NiAs-type IrSn was studied in DFT (PBEsol), where its density of states within about 0.2 eV of the Fermi energy equals 0.390 states/eV per atom and its ⟨v_F⟩ equals 7.810 10⁵ m/s.

Within DFT (PBEsol), Ag2TeI4 (No. 87) is found to have an E_form of -0.31 eV atom⁻¹.

SnPbSeTe (Pmn21) was studied in HSE12s, where its computed smallest valence-to-conduction band gap at the same k-point equals 0.987 eV.

InSi5 (No. 123) (at the lattice parameters of InAl5) was studied in r2SCAN meta-GGA, where its mean nearest-neighbour distance equals 2.700 Å and its mean distance d_avg of the 12 nearest atoms from the Si site equals 2.860 Å.

ordered Mg0.25Zn0.75S0.5Se0.5 (No. 160) was studied in r2SCAN meta-GGA (remark: without LO-TO splitting), where its highest phonon wavenumber at q = 0 (without LO–TO splitting) equals 356 cm⁻¹.

Within r2SCAN+rVV10, SrPtSb (P63/mmc) is found to have an E_form of -1.06 eV atom⁻¹.

InVO4 (No. 63) was studied in GW (G0W0 from r2SCAN), where its computed band gap equals 5.38 eV.

Within DFT (PBEsol), ZnSb2 (No. 71) is found to have an E_form of 0.11 eV atom⁻¹.